{"compound": "HfCs2Cl4Br2", "space_group": "C2/m, No. 12", "method": "DFT (PBEsol)", "GH [GPa]": 5.15, "modulus of elasticity (Hill average) [GPa]": 13.45, "Hill-averaged Poisson ratio": 0.306, "polycrystalline longitudinal sound velocity [km/s]": 2.061, "S-wave velocity of the polycrystalline material [km/s]": 1.090}
{"compound": "ZnNaK2F6", "space_group": "Fm-3m, No. 225", "method": "SevenNet-0 (machine-learned potential)", "GH [GPa]": 18.59, "modulus of elasticity (Hill average) [GPa]": 48.36, "second-order elastic constant C11 [GPa]": 74.18, "second-order elastic constant C12 [GPa]": 23.53, "second-order elastic constant C44 [GPa]": 15.09, "Hill-averaged Poisson ratio": 0.300}
{"compound": "ordered In0.5Ga0.5BN2", "space_group": "I-42m, No. 121", "method": "PET-OMAD-S (machine-learned potential)", "GH [GPa]": 132.7, "modulus of elasticity (Hill average) [GPa]": 334.2, "second-order elastic constant C11 [GPa]": 346.4, "second-order elastic constant C12 [GPa]": 167.5, "second-order elastic constant C13 [GPa]": 157.2, "second-order elastic constant C33 [GPa]": 436.8}
{"compound": "ordered GaAs0.25P0.75", "space_group": "Cm, No. 8", "method": "DFT (PBEsol)", "GH [GPa]": 49.98, "modulus of elasticity (Hill average) [GPa]": 124.3, "highest phonon frequency at q = 0 for the cell used in the calculation [cm^-1]": 357.2, "ΔE_mix vs. P63mc GaAs and P63mc GaP [meV atom⁻¹]": 6.756, "Hill-averaged Poisson ratio": 0.243, "empirical Vickers hardness estimate [GPa]": 7.547}
{"compound": "MgHg3SeTe3", "space_group": "Amm2", "method": "PET-OMat-S (machine-learned potential)", "GH [GPa]": 12.80, "modulus of elasticity (Hill average) [GPa]": 34.17, "highest phonon frequency at q = 0 for the cell used in the calculation [cm^-1]": 247.6, "Hill-averaged Poisson ratio": 0.335, "polycrystalline longitudinal sound velocity [km/s]": 2.817, "S-wave velocity of the polycrystalline material [km/s]": 1.403}
{"compound": "AlAg2Sr", "space_group": "R-3m, No. 166", "method": "PET-MAD-S 1.6 (machine-learned potential)", "GH [GPa]": 23.96, "modulus of elasticity (Hill average) [GPa]": 61.14, "second-order elastic constant C11 [GPa]": 99.12, "second-order elastic constant C12 [GPa]": 37.21, "second-order elastic constant C13 [GPa]": 22.75, "second-order elastic constant C33 [GPa]": 61.73}
{"compound": "PbZr2GeS6Se2", "space_group": "Cm, No. 8", "method": "PET-OMat-S+D3(BJ) (machine-learned potential)", "GH [GPa]": 18.00, "modulus of elasticity (Hill average) [GPa]": 44.35, "highest phonon frequency at q = 0 for the cell used in the calculation [cm^-1]": 510.5, "Hill-averaged Poisson ratio": 0.232}
{"compound": "Au2HPS4", "space_group": "P1", "method": "PET-MAD-S 1.6 (machine-learned potential)", "GH [GPa]": 3.61, "modulus of elasticity (Hill average) [GPa]": 8.99, "Hill-averaged Poisson ratio": 0.244, "polycrystalline longitudinal sound velocity [km/s]": 1.504, "S-wave velocity of the polycrystalline material [km/s]": 0.875, "θD^el [K]": 99.69}
{"compound": "NaBVO4", "space_group": "I-4, No. 82", "method": "MACE-MPA-0 (machine-learned potential)", "GH [GPa]": 19.99, "modulus of elasticity (Hill average) [GPa]": 53.36, "second-order elastic constant C11 [GPa]": 96.84, "second-order elastic constant C12 [GPa]": 26.37, "second-order elastic constant C13 [GPa]": 39.95, "second-order elastic constant C33 [GPa]": 79.28}
{"compound": "Rh2PtInB", "space_group": "P4/mmm", "method": "DFT (PBEsol)", "GH [GPa]": 77.55, "modulus of elasticity (Hill average) [GPa]": 208.0, "second-order elastic constant C11 [GPa]": 366.2, "second-order elastic constant C12 [GPa]": 143.6, "second-order elastic constant C13 [GPa]": 132.4, "second-order elastic constant C33 [GPa]": 412.4}
{"compound": "YScSi", "space_group": "I4/mmm", "method": "MACE-MPA-0 (machine-learned potential)", "GH [GPa]": 49.20, "modulus of elasticity (Hill average) [GPa]": 120.2, "second-order elastic constant C11 [GPa]": 117.5, "second-order elastic constant C12 [GPa]": 49.83, "second-order elastic constant C13 [GPa]": 42.19, "second-order elastic constant C33 [GPa]": 145.8}
{"compound": "CuInSnS4", "space_group": "I-4", "method": "PET-OMAD-S+D3(BJ) (machine-learned potential)", "GH [GPa]": 19.35, "modulus of elasticity (Hill average) [GPa]": 49.62, "second-order elastic constant C11 [GPa]": 48.52, "second-order elastic constant C12 [GPa]": 27.43, "second-order elastic constant C13 [GPa]": 33.52, "second-order elastic constant C33 [GPa]": 61.61}